First-principles data

[r2SCAN+rVV10] tetragonal CsCuPS₄ (space group I4/mcm, no. 140): principal component of the electric field gradient at the cesium site = 8.00 ×10²¹ V/m², Cs quadrupolar asymmetry parameter ηQ = 0.00, modulus of the cesium nuclear quadrupole coupling e²Qq/h = 0.663 MHz, highest pure quadrupole resonance frequency of cesium = 0.142 MHz, principal component of the electric field gradient at the copper site = -2.61 ×10²¹ V/m², Cu quadrupolar asymmetry parameter ηQ = 0.29
[DFT (r2SCAN)] Sc2Pt2Al3Si (space group Cm): first-neighbor distance r(Pt–Si) = 2.48 Å, first-neighbor distance r(Pt–Al) = 2.52 Å, first-neighbor distance r(Sc–Pt) = 2.74 Å
[DFT (r2SCAN)] orthorhombic Na₂LiGaP₂ (space group Cmce, no. 64): first-neighbor distance r(Ga–P) = 2.42 Å, first-neighbor distance r(Li–P) = 2.52 Å, first-neighbor distance r(Na–P) = 2.94 Å
[DFT (r2SCAN)] Bi3ZrNbO9 (space group P21): modulus of the niobium nuclear quadrupole coupling e²Qq/h = 54.4 MHz, highest pure quadrupole resonance frequency of niobium = 8.98 MHz
[DFT (r2SCAN)] monoclinic La₃CoAg (space group C2/m, no. 12): L* = 81, CIE a* = 0.00, b* (CIELAB color) = 2, C* = 2
[DFT (r2SCAN)] ThFe2Al10 (space group Cmcm): mean atomic volume = 16 A^3/atom
[DFT (r2SCAN)] hexagonal ZrAsH (space group P6̄m2, no. 187): modulus of the arsenic nuclear quadrupole coupling e²Qq/h = 10.9 MHz, highest pure quadrupole resonance frequency of arsenic = 5.45 MHz, principal component of the electric field gradient at the hydrogen site = -0.61 ×10²¹ V/m², H quadrupolar asymmetry parameter ηQ = 0.00, modulus of the hydrogen nuclear quadrupole coupling e²Qq/h = 0.042 MHz, highest pure quadrupole resonance frequency of hydrogen = 0.032 MHz
[DFT (r2SCAN)] orthorhombic TaNiAs₂ (space group Pnma, no. 62): density of electronic states at εF = 0.33 per eV per atom
[r2SCAN+rVV10] monoclinic TcBr₂ (space group C2/m, no. 12): E_above_hull = 24 meV per atom, cohesion energy = 3.65 eV atom⁻¹, crystal density = 5.30 g/cm³
[DFT (r2SCAN)] tetragonal CaNi₄As₃ (space group P4/mmm, no. 123): ρλ product along the least favorable axis = 13.9 ×10⁻¹⁶ Ω m²
[DFT (r2SCAN)] trigonal Ti₃VC₂As₂ (space group P3m1, no. 156): first-neighbor distance r(V–C) = 2.11 Å, first-neighbor distance r(Ti–C) = 2.15 Å, first-neighbor distance r(V–As) = 2.52 Å, first-neighbor distance r(Ti–As) = 2.61 Å
[r2SCAN+rVV10] Ca2P (space group Fm-3m): modulus of elasticity in shear = 31.1 GPa, elastic modulus = 77.2 GPa, Poisson's ratio ν = 0.24, crystal density = 2.36 g/cm³, incompressibility K = 49.6 GPa, AU = 0.94
[DFT (r2SCAN)] V5As3 (space group I4/mcm) (remark: With all its spins parallel, the crystal lies 16 meV per spin above this order in r2SCAN, which is far less than in the model. So its spins don't follow the model, and none of these values can be relied on): Néel transition temperature = 243 K, mean-field ordering temperature = 589 K, TCW = -687 K, magnon bandwidth W = 287 meV, max. magnon speed = 53 km/s
[DFT (r2SCAN)] hexagonal YbCuSb (space group P6₃/mmc, no. 194): R at λ = 450 nm = 52 %, R at λ = 550 nm = 54 %, R at λ = 633 nm = 49 %, R at λ = 650 nm = 47 %
[r2SCAN+rVV10] orthorhombic CsLi₂Br₃ (space group Immm, no. 71): hole effective mass along the b axis = 0.71 mₑ, hole effective mass along a = 1.4 mₑ, effective mass of holes in the c direction = 2.5 mₑ
[hybrid DFT (HSE06)] tetragonal BiMnPtO₆ (space group P4₂nm, no. 102): theoretical bandgap = 0.5 eV
[r2SCAN+rVV10] cubic SnAs₂ (space group Pa3̄, no. 205): Drude plasma frequency = 3.04 eV, RMS Fermi velocity = 5.43 ×10⁵ m/s, resistivity–mean free path product (ρλ) = 30.6 ×10⁻¹⁶ Ω m²
[DFT (r2SCAN)] tetragonal Fr₂SrF₄ (space group I4/mmm, no. 139): theoretical bandgap = 5.9 eV
[DFT (r2SCAN)] monoclinic Rh₄Sn₃Te (space group Pm, no. 6): density of electronic states at εF = 0.22 per eV per atom
[DFT (r2SCAN)] orthorhombic AlAsS₄ (space group P222, no. 16): r2SCAN-calculated gap in the absence of spin-orbit effects = 2.14 eV
[DFT (r2SCAN)] tetragonal LiCrH₄ (space group I4₁/amd, no. 141): magnetization = 0.83 T, degree of spin polarisation at the Fermi energy = -66 %
[DFT (r2SCAN)] orthorhombic Cu₅Ga₆ (space group Immm, no. 71): R at λ = 450 nm = 80 %, R at λ = 550 nm = 81 %, R at λ = 633 nm = 79 %, R at λ = 650 nm = 79 %
[r2SCAN+rVV10] antifluorite Na₂Te: elastic stiffness C11 = 36.5 GPa, elastic stiffness C12 = 14.1 GPa, elastic stiffness C44 = 13.3 GPa
[r2SCAN+U] triclinic CuMgMn₄O₈ (space group P1, no. 1): pressure derivative of the band gap = 0.1 meV/GPa, theoretical volume deformation potential of the band gap aV = -0.01 eV, theoretical hydrostatic deformation potential of the lowest direct gap (dE/d ln V) = 0.75 eV, fractional change in magnetic moment per fractional change in volume = 0.28, incompressibility K = 156 GPa